We ran DFT (r2SCAN) on tungsten (Im-3m, no. 229) ([111] tensile test under a steady hydrostatic tensile preload of 2 GPa, otherwise free to deform, stress and strain zeroed after preloading) and found that its d(W–W) (most elongated W–W bond, tensile strain ε = 12.5%) is 3.092 angstrom, its d(W–W) (most elongated W–W bond, tensile strain ε = 15%) is 3.161 angstrom, its d(W–W) (most elongated W–W bond, tensile strain ε = 17.5%) is 3.229 angstrom, its d(W–W) (most elongated W–W bond, tensile strain ε = 20%) is 3.298 angstrom, its d(W–W) (most elongated W–W bond, tensile strain ε = 22.5%) is 3.367 angstrom and its d(W–W) (most elongated W–W bond, tensile strain ε = 25%) is 3.435 angstrom.